Calculated properties

Task: estimate the r²SCAN result for FeLiCsS$_2$ (space group No. 12).
Answer: calculated density 3.74 g/cc, energy above the convex hull of competing phases 13 meV/atom and cohesive energy 3.74 eV/atom

Q: What does r²SCAN give for BiCaKI$_6$ (space group No. 5)?
A: The calculated density is 3.95 g/cc, the energy above the convex hull of competing phases is 17 meV/atom and the cohesive energy is 2.63 eV/atom.

Q: What does r²SCAN give for Sn$_4$Rh (space group No. 51)?
A: The calculated density is 7.88 g/cc, the energy above the convex hull of competing phases is 73 meV/atom, the cohesive energy is 3.87 eV/atom and the DOS at the Fermi level is 0.50 per eV per atom.

Task: estimate the r²SCAN result for MoPdO$_4$ (space group No. 15).
Answer: heat of formation -1.54 eV/atom

Task: estimate the r²SCAN result for Ni$_2$Mg$_{15}$Ce$_2$ (space group No. 65).
Answer: magnetic moment 0.11 Bohr magnetons per atom

Task: estimate the GGA-PBE result for Co$_3$MnP$_2$ (space group No. 31).
Answer: magnetic moment 0.66 Bohr magnetons per atom

Q: What does GGA-PBE give for Os$_3$Ta (space group No. 194)?
A: The shear elastic modulus is 126.9 GPa and the Young's modulus of elasticity is 338 GPa.

Q: What does HSE give for Al$_2$CuCsS$_4$ (space group No. 28)?
A: The calculated E$_g$ (direct) is 3.50 eV, the calculated density is 2.91 g/cc and the energy above the convex hull of competing phases is 93 meV/atom.